According to DFT-PBEsol, MgBeGe₂P₄ (I-4) has a volume of 19.5 Å³/atom.
According to DFT-HSE06, Y₄HfZrN₆ (C2/m) has a volume of 13.4 Å³/atom.
At the rSCAN level, Li₃Zn (P-6m2) shows a volume of 17.0 Å³/atom.
At the MS2 level, LiMgAs (F-43m) shows a volume of 19.5 Å³/atom.